At the DFT-r2SCAN level, In2PdBa (Cmcm) shows a unscreened plasma energy of free electrons of 3.88 eV, a least unscreened plasma energy over polarisations of 3.68 eV, a lowest plasmon of 10.15 eV, a plasmonic quality −ε1/ε2 at 633 nm of 0.22, a sunlight absorbed by an opaque piece of 41 % and a daylight through a 10 nm film of 33 %.
At the DFT-r2SCAN level, ZrTi2InN (P4/mmm) shows a unscreened plasma energy of free electrons of 1.86 eV, a lowest plasmon of 16.30 eV, a sunlight absorbed by an opaque piece of 47 %, a daylight through a 10 nm film of 18 % and a mean interband ε2 from 800 to 2500 nm of 31.